rhombohedral ordered AlAs0.75Sb0.25 in R3m, no. 160 / PBE / a: 4.141 Å / c lattice constant: 40.64 Å / calculated density: 3.751 g cm⁻³ / average nearest-neighbor distance: 2.505 Å / shortest As nearest-neighbour distance: 2.482 Å / longest As bond length in the first coordination shell: 2.518 Å
cubic LiH in Fm-3m, no. 225 / PBE / a: 3.998 Å / calculated density: 0.826 g cm⁻³ / average nearest-neighbor distance: 1.999 Å / shortest H nearest-neighbour distance: 1.999 Å / longest H bond length in the first coordination shell: 1.999 Å [experimental value: a = 4.071 Å (rock-salt, single crystal, 299 K, deuteride, 7LiD isotopic composition, x-ray diffraction), density = 0.775 g/cm³ (single crystal, 298 K, 7Li isotope)]
hexagonal MoReS4 in P-6m2, no. 187 / PBE+D3(BJ) / a: 3.142 Å / c lattice constant: 11.94 Å / calculated density: 6.676 g cm⁻³ / average nearest-neighbor distance: 2.398 Å
PbFCl-type CaHBr, (001) biaxial strain, ε = -1% / PBE+D3(BJ) / a: 3.786 Å / c lattice constant: 7.921 Å / calculated density: 3.539 g cm⁻³ / average nearest-neighbor distance: 2.521 Å / shortest Ca nearest-neighbour distance: 2.287 Å / longest Ca bond length in the first coordination shell: 2.287 Å [experimental value: unstrained CaHBr (PbFCl type, P4/nmm): a = 3.85, c = 7.859 Å, density = 3.41 g/cm³]
trigonal CoPdCu in P-3m1, no. 164, (0001) biaxial strain, ε = +1.5% / PBEsol / a: 2.650 Å / c lattice constant: 12.39 Å / calculated density: 10.09 g cm⁻³ / average nearest-neighbor distance: 2.549 Å / shortest Cu nearest-neighbour distance: 2.497 Å / longest Cu bond length in the first coordination shell: 2.650 Å
orthorhombic TaNbSiGe in Pmm2, no. 25, 3 GPa / PBEsol / a: 3.187 Å / unit-cell edge length b: 8.094 Å / c lattice constant: 4.913 Å / calculated density: 9.816 g cm⁻³ / average nearest-neighbor distance: 2.652 Å / shortest Si nearest-neighbour distance: 2.634 Å
InGaP2 in Cm, at 2 GPa / PBEsol / a: 6.856 Å / unit-cell edge length b: 11.92 Å / c lattice constant: 6.843 Å / calculated density: 4.647 g cm⁻³ / average nearest-neighbor distance: 2.380 Å / shortest Ga nearest-neighbour distance: 2.317 Å
orthorhombic Ca3Zn4As4 in Immm, no. 71, 2.5 GPa / PBEsol / a: 3.948 Å / unit-cell edge length b: 8.099 Å / c lattice constant: 13.22 Å / calculated density: 5.353 g cm⁻³ / average nearest-neighbor distance: 2.626 Å / shortest As nearest-neighbour distance: 2.470 Å